compound, case, functional, remark, result
a-SiO2 with 2.1 OSiMe3/nm² and 2.1 OH/nm², "etch step (*O)3Si(OH) + H2O(g) → (*O)2Si(OH)2 + *OH (H2O breaking the Si-O back bond), at the Si that starts bonded to O at 1.60, O at 1.61, O at 1.62 and O at 1.65 Å, whose 1.65 Å bond breaks, 1.45 nm² cell", transition-state theory on HSE06-D3(BJ)//r2SCAN+rVV10 with a ωB97M-V cluster correction, r2SCAN+rVV10 missed its lab check on barriers; a higher saddle may lie on the way; one patch of a glass that a learned potential made; one site of one small amorphous model, log₁₀ of the barrier-crossing rate (s⁻¹ per free site) from the gas phase at 25 °C and 1 Torr -16.4; log₁₀ of the barrier-crossing rate (s⁻¹ per free site) from the gas phase at 250 °C and 1 Torr -8.5; log₁₀ of the barrier-crossing rate (s⁻¹ per free site) from the gas phase at 600 °C and 1 Torr -4.3; log₁₀ of the surface reaction rate constant k (s⁻¹) from the adsorbed state at 25 °C -13.1; log₁₀ of the surface reaction rate constant k (s⁻¹) from the adsorbed state at 250 °C -2.3; log₁₀ of the surface reaction rate constant k (s⁻¹) from the adsorbed state at 600 °C 3.4
H-terminated Si(111) with one H per top-layer Si atom, "etch step (*Si)SiCl3 + HF(g) → *SiH + SiCl3F(g) (HF breaking the last Si-Si back bond), 1.15 nm² cell", transition-state theory on HSE06-D3(BJ)//r2SCAN+rVV10, r2SCAN+rVV10 missed its lab check on barriers, "log10 r (r in s⁻¹ per free site) from the gas phase at 1 Torr, 25 °C -26.8; log10 r (r in s⁻¹ per free site) from the gas phase at 1 Torr, 250 °C -14.1; log10 r (r in s⁻¹ per free site) from the gas phase at 1 Torr, 600 °C -7.2; log10 k (k in s⁻¹) at 25 °C, starting from the adsorbed state -20.4"